Computed values

With HSE06, we obtain for ordered ZnSnSb0.5As1.5 [C2] a calculated energy band gap of 0.52 eV. Calculations on cesium zinc palladium chloride (Cs2ZnPdCl6) [I4/mmm] with r²SCAN+rVV10 yield a calculated energy band gap of 1.21 eV. Calculations on sodium silver nickel fluoride (Na3Ag3NiF8) [R-3m] with HSE06 yield a calculated energy band gap of 3.70 eV. With HSE06, we obtain for VMnFe6 intermetallic [Pm-3] a calculated energy band gap of 0.00 eV. Calculations on CoFe2V3(PO4)6 [P1] with HSE06 yield a calculated energy band gap of 1.27 eV. Calculations on ruthenium molybdenum sulfide (RuMo2S4) [P-1] with HSE06 yield a calculated energy band gap of 1.07 eV. With HSE06, we obtain for Cs3U2O6(PO4) [C2/c] a calculated energy band gap of 4.29 eV. With r²SCAN+rVV10, we obtain for CsC3N3Se3 [C2/c] a calculated energy band gap of 1.71 eV. Calculations on IrTe6Cl3 [R-3c] with HSE06 yield a calculated energy band gap of 1.68 eV. With HSE06, we obtain for CaAgBi [P-62m] a calculated energy band gap of 0.00 eV. With HSE06, we obtain for yttrium copper sulfide (YCu3S3) [R-3] a calculated energy band gap of 2.21 eV. Experimentally, YCu3S3 (trigonal, P-3) has a band gap of 1.78 eV (conductivity). With HSE06, we obtain for sodium copper iridium oxide (Na3Cu2IrO6) [C2/m] a calculated energy band gap of 0.41 eV.